DFT results

At the r2SCAN level, Sc2NiPdC [P4/mmm] shows a width of hyperbolic range of 0.00 eV and a mean interband ε2 from 800 to 2500 nm of 28.
According to r2SCAN+rVV10, Br3 Sc1 [C2/m] has a mean Bader charge (Sc) of 1.92 e and a mean Bader charge (Br) of -0.64 e.
According to r2SCAN, Al3 Ca3 Ge2 Mg1 [P-62m] has a wavelength (dip in reflectance) of 480 nm and a reflectance (dip in reflectance) of 56 %.
According to r2SCAN, In2 Rh1 Sn1 [Cmcm] has a unscreened plasma energy of free electrons of 4.44 eV, a least unscreened plasma energy over polarisations of 4.10 eV, a lowest plasmon of 13.24 eV, a plasmonic quality −ε1/ε2 at 633 nm of 0.10, a sunlight absorbed by an opaque piece of 37 % and a daylight through a 10 nm film of 17 %.
According to r2SCAN+rVV10, Ag2 Am1 K1 Te4 [I4mm] has a volume of 28.5 Å³ per atom.
At the r2SCAN level, Ba4 Ir2 O10 Ti1 [Cmc21] shows a r2SCAN gap without the coupling of 0.59 eV.
According to r2SCAN+U+rVV10, Cs3 I8 Tl3 V1 [R-3m] has an electrons per atom (filled shells, Cs 5p) of 6.0, a band centre from the valence band top (filled shells, Cs 5p) of -8.00 eV, an electrons per atom (filled shells, Tl 6s) of 2.0, a band centre from the valence band top (filled shells, Tl 6s) of -4.30 eV, an electrons per atom (filled shells, Tl 6p) of 0.9 and an electrons per atom (filled shells, V 3d) of 3.6.
At the r2SCAN+U level, stibivanite-2O (VSb2O5) shows a quadrupole coupling size (Sb) of 489 MHz and a highest NQR line (Sb) of 145 MHz.
According to r2SCAN+SOC, Na2 S4 Sr1 Zn2 [C2/m] has a r2SCAN gap with the coupling of 2.75 eV.
At the r2SCAN+rVV10 level, C18H13Br2Cl [C2] shows a mean Bader charge (C) of -0.02 e, a mean Bader charge (H) of 0.07 e, a mean Bader charge (Br) of -0.18 e and a mean Bader charge (Cl) of -0.25 e.
According to r2SCAN+U, Ac2 Fe1 O6 Sn1 [P21/c] has a distance to the next valence band of its spin of 1.03 eV.
At the HSE06 level, Ca3 Ce2 P6 Pu1 [C2/m] shows a computed band gap of 0.80 eV.